Computed values

r2SCAN gives an In atom (with a share of the trapped electrons; neighbours O at 2.13, 2.15, 2.19, 2.22 and 2.46 Å; nearest metal Ga at 2.62 Å; 3.14 Å from the defect) at interstitial H (charge -1; as a hydroxyl; nearest metals Ga at 2.4 Å, Zn at 2.5 Å, In at 2.5 Å, Zn at 3.0 Å and In at 3.0 Å) in amorphous InGaZnO4 with a low mass density of 4.75 g cm⁻³ (remark: such values missed their lab check, which had only other elements; a learned potential made the glass; it may ionize in a larger cell; metals trap two of the electrons, and in HSE06 such forms are almost never as stable as charge +1) a ¹¹⁵In quadrupolar coupling constant C_Q of -145 MHz and an asymmetry ηQ of the quadrupole coupling tensor of 0.72.